First-principles data

According to LDA on r2SCAN+rVV10 geometries, a free-standing ZrO2 slab (parent phase: polar orthorhombic Pca21, orientation: (101), cation layers: 4) (polar axis c, bare) (remark: not checked against measurements; it may have no barrier to the lower form; only metastable) has a ΔE_vac (P+ surface minus P− surface) of -0.91 eV.